First-principles data

| Formula | Symmetry | System | Functional | Remark | Result |
|---|---|---|---|---|---|
| HfSnO4 | #65 | at 2.5 GPa | WC | - | calculated smallest valence-to-conduction band gap at the same k-point 2.411 eV |
| TaRuAl | I4mm | - | PBEsol+DMFT | - | largest lasting magnetic moment of any d shell in the paramagnetic regime 0.030 Bohr magnetons; max. d-shell μ_inst 1.462 Bohr magnetons; m*/m_band 1.065 |
| CsSrCO3F | #187 | +1.5% (11-20) biaxial strain | GAM | - | calculated smallest valence-to-conduction band gap at the same k-point 4.016 eV |
| Ca2AuP | #225 | - | DFT (PBEsol) | - | atomic volume 22 Å³/atom |
| Sc2CdGa3 | #156 | - | DFT (PBEsol) | - | elastic modulus C33 132.3 GPa; elastic modulus C44 67.40 GPa; direction-averaged ω_p 3.251 eV; in-plane Drude plasma frequency 3.711 eV; ω_p ∥ c 2.040 eV; (ρλ)_avg over directions 21.03 10⁻¹⁶ Ω m² |
| Pb2ZnSSe2 | #44 | - | DFT (PBEsol) | without LO-TO splitting | maximum zone-center phonon frequency (no LO-TO splitting) 198 cm⁻¹ |
| Cd5S3Se2 | #119 | uniaxial strain ε = +1% along [001] | hybrid DFT (HSE06) | - | lowest zone-centre optic mode frequency (negative when imaginary) 38.67 cm⁻¹ |
| Ge5Si2C | P3m1 | +1.5% uniaxial strain along [11-20] | DFT (PBEsol) | - | atomic volume 19 Å³/atom |
| Pb2OSe | #122 | - | DFT (PBEsol) | - | atomic volume 29 Å³/atom |
| Ta3Ir | #223 | - | hybrid DFT (HSE06) | - | atomic volume 17 Å³/atom |
| Hf3TiC4 | #139 | - | BEEF-vdW | - | average DOS within approximately ±0.2 eV of the Fermi level 0.140 states/eV per atom |
| PtCu2Al | #25 | - | PET-OMat-S (machine-learned potential) | - | lowest zone-centre optic mode frequency (negative when imaginary) 99.09 cm⁻¹ |
| VMoN | P4/nmm | on the lattice of NbMoN | HISS | - | average DOS within approximately ±0.2 eV of the Fermi level 0.363 states/eV per atom |
| Sc4HfTiIn6 | #139 | - | PBEsol+DMFT | - | largest lasting magnetic moment of any d shell in the paramagnetic regime 0.485 Bohr magnetons; max. d-shell μ_inst 1.680 Bohr magnetons; m*/m_band 1.078 |
| B5N3PAs | #44 | - | DFT (r2SCAN) | without LO-TO splitting | maximum zone-center phonon frequency (no LO-TO splitting) 1039 cm⁻¹ |
| Ir2RhAl3 | #65 | -2% (001) biaxial strain | DFT (r2SCAN) | - | length of lattice vector a 4.141 angstrom; b-axis lattice constant 12.42 angstrom; c 3.067 angstrom; mass density 11.96 g/cm^3; average nearest-neighbor distance ⟨d_NN⟩ 2.570 angstrom; distance from iridium to the closest atom in its first coordination shell 2.576 angstrom |